- ordered Sc0.75Al0.25N (Pm, #6), uniaxially strained by +2% along [100]: GGA-PBE electron effective mass m* 0.70 mₑ
- sodium gold iodide (Na3AuI4) (R-3m, #166): GGA-PBE electron effective mass m* 0.29 mₑ
- LaScO3 (C2/m), at 6 GPa: LDA (remark: doubtful) electron effective mass m* 1.32 mₑ
- ScYAl2O6 (P-3m1), at 10 GPa: GLLB-SC electron effective mass m* 0.48 mₑ
- ordered In0.5Ga0.5Se (P3m1, #156), -0.75% equibiaxial strain in (0001): PBE+D3(BJ) electron effective mass m* 0.10 mₑ
- AlB3N3P (Imm2, #44), under 6 GPa pressure: GFN1-xTB (tight binding) (remark: doubtful) electron effective mass m* 0.89 mₑ
- rocksalt lithium chloride (Fm-3m, #225), +4.5% equibiaxial strain in (110): GGA-PBEsol electron effective mass m* 0.46 mₑ
- beryllium bismuth iodide (Be2BiI) (P3m1, #156): LDA (remark: doubtful: the gap is so narrow that the bands may be inverted) electron effective mass m* 0.25 mₑ
- tin tungsten oxide (SnWO5) (Cm, #8), under 5 GPa pressure: r²SCAN electron effective mass m* 1.85 mₑ
- zincblende aluminum monophosphide (F-43m, #216): MS2 electron effective mass m* 0.33 mₑ
- In2GeSiO7 (Cm): LDA electron effective mass m* 0.30 mₑ
- double perovskite Cs2CuBiCl6, under 8 GPa pressure: optB88-vdW electron effective mass m* 0.38 mₑ
- barium zirconium hafnium oxide (Ba3ZrHf2O9) (P-3m1, #164): GGA-PBE electron effective mass m* 0.49 mₑ
- gallium scandium aluminum oxide (Ga2ScAlO6) (P1, #1), +0.5% equibiaxial strain in (100): r²SCAN electron effective mass m* 0.37 mₑ
- KCaCO3F (P-6m2, #187), +2% equibiaxial strain in (0001): r²SCAN electron effective mass m* 0.61 mₑ
- cesium manganese nickel iodide (Cs2MnNiI6) (P-3m1, #164): GGA-PBE electron effective mass m* 1.60 mₑ
- Na4P3Br3 (Imm2): GGA-PBE electron effective mass m* 0.98 mₑ
- ordered MoS1.5Te0.5 (P3m1, #156), -4.5% equibiaxial strain in (0001): PBE+D3(BJ) (remark: doubtful: the gap is so narrow that the bands may be inverted) electron effective mass m* 0.47 mₑ
- caesium silver indium chloride double perovskite (Fm-3m, #225), uniaxially strained by +2% along [111]: mBJ electron effective mass m* 0.40 mₑ
- ordered Cd0.5Zn0.5S (P3m1, #156): GGA-PBEsol electron effective mass m* 0.14 mₑ
- ordered Cd0.5Zn0.5Se (R3m, #160): GGA-PBEsol electron effective mass m* 0.07 mₑ
- α-trisilicon tetranitride (P31c, #159), +1.5% equibiaxial strain in (11-20): GFN1-xTB (tight binding) electron effective mass m* 0.93 mₑ [observed: Si3N4 (amorphous): electron mass 0.5 m_e (film, approximate value)]
- ordered Hf0.5Zr0.5O2 (Pc, #7), under biaxial strain of -4.5% in the (001) plane, other dimensions fixed: BLYP electron effective mass m* 1.04 mₑ
- barium titanium tin oxide (Ba2TiSnO6) (P4/mmm, #123), under 8 GPa pressure: LAK (remark: doubtful) electron effective mass m* 2.92 mₑ
- ordered Ge0.5Si0.5O2 (Cmmm, #65), uniaxially strained by +1.6% along [100]: revPBE+D3(BJ) electron effective mass m* 0.34 mₑ
- ilmenite-type magnesium metagermanate, under 2.5 GPa pressure: rSCAN electron effective mass m* 0.36 mₑ
- lead aluminum zirconium oxide (PbAl2ZrO6) (P4/mmm, #123): LDA electron effective mass m* 0.68 mₑ
- lutetium gallium aluminum sulfide (LuGa2AlS6) (R3, #146), +3% equibiaxial strain in (0001): rev-vdW-DF2 electron effective mass m* 0.19 mₑ
- ordered Ba0.8Ca0.2O (I4/mmm, #139): WC electron effective mass m* 0.50 mₑ
- MgZnSe2 (Cm), -2.4% uniaxial strain along [001]: GLLB-SC electron effective mass m* 0.19 mₑ
- Ga4TeSe3 (P3m1): PBE+D3(BJ) electron effective mass m* 0.09 mₑ
- Hf2ZrSi3N8 (P1, #1): r2SCAN+D3(BJ)-ATM electron effective mass m* 1.04 mₑ